1. SnZnAu2Mg (space group P3m1), at the lattice parameters of MgAu2ZnAl: r²SCAN mean distance to the nearest neighbour 2.584 Å, mean distance from the Sn site to its 11 nearest neighbours 2.941 Å
2. ordered InP0.4Sb0.6 (space group I-4m2): r²SCAN energy of formation -0.25 eV per atom